Simulation summary

## h-boron nitride (#194), Pb substituting for B, using elemental reference phases for the atomic chemical potentials
rev-vdW-DF2 with HSE06 band edges results
remark: not converged with the cell's size; not checked against measurements
formation energy with the Fermi level at midgap: 8.00 eV
lowest-formation-energy charge state at midgap: -1 e

## CuAu-ordered GaAlAs2 (P-4m2), interstitial Mo, an ordered alloy, with the pure elements as reservoirs
hybrid DFT (HSE06) results
remark: a lower state may be missing; a hybrid suits this metal reservoir poorly; not checked against measurements
formation energy with the Fermi level at midgap: 3.12 eV
lowest-formation-energy charge state at midgap: 0.00 e
formation energy in the +2 charge state with the Fermi level at the valence band maximum: 1.83 eV
formation energy in the +1 charge state with the Fermi level at the valence band maximum: 2.21 eV
formation energy in the 0 charge state with the Fermi level at the valence band maximum: 3.12 eV

## zinc-blende GeSi (F-43m), Sb on Si's site, with the pure elements as reservoirs
rev-vdW-DF2 with HSE06 band edges results
remark: not checked against measurements
formation energy with the Fermi level at midgap: 0.87 eV
lowest-formation-energy charge state at midgap: 1 e

## orthorhombic hafnium(IV) oxide (#29), Si substituting for O, Wyckoff 4a site with 3 Hf + 1 O neighbours, mean distance 2.21 Å, chemical potentials set to the elemental phases
rev-vdW-DF2 with HSE06 band edges results
remark: an unsure finite-size correction; not checked against measurements
formation energy with the Fermi level at midgap: 8.42 eV
lowest-formation-energy charge state at midgap: 6 e

## 3R-MoS2 (R3m), Te on S's site, on the 3a site with 3 Mo neighbours at a mean 2.40 Å, with the pure elements as reservoirs
rev-vdW-DF2 with HSE06 band edges results
remark: not converged with the cell's size; not checked against measurements
formation energy with the Fermi level at midgap: 1.20 eV
lowest-formation-energy charge state at midgap: 0.00 e

## orthorhombic zirconium(IV) oxide (#29), Pd interstitial, using elemental reference phases for the atomic chemical potentials
r2SCAN with HSE06 band edges results
remark: a lower state may be missing; not checked against measurements
formation energy with the Fermi level at midgap: 5.03 eV
lowest-formation-energy charge state at midgap: 1 e

## 3C-SiC (F-43m), Li on Si's site, with the pure elements as reservoirs
rev-vdW-DF2 with HSE06 band edges results
remark: not checked against measurements
formation energy with the Fermi level at midgap: 5.55 eV
lowest-formation-energy charge state at midgap: 0.00 e